Crystal	Symmetry	Case	Method	Remark	Isotropic hyperfine parameter a for ¹⁷O [MHz]	A_dip(¹⁷O) (A∥ = A_iso + 2A_dip) [MHz]	Oxygen-17 quadrupole coupling constant (QCC) [MHz]	Voronoi atomic spin population ρ [electrons]
α-quartz SiO2	P3221	vacancy of O, charge -1, spin 1/2, about C1 symmetry, nucleus: O with 2 Si at 1.60 to 1.61 Å, 3.79 Å from the atom with the most spin	DD-PBE0 on HSE06 geometries	a lower, rearranged state exists	-8.38	-0.77	-5.65	0.021